Simulation summary

orthorhombic TlAuUS3 (thallium gold uranium sulfide) (Cmcm) was studied in r2SCAN+rVV10, where its valence-band separation E_v1 − E_v2 within the VBM spin channel equals 0.00 eV.